DFT results

Q: What does HSE12 give for In<sub>4</sub>Al<sub>3</sub>P<sub>6</sub>As (No. 160)?
A: The calculated electronic band gap is 2.07 eV.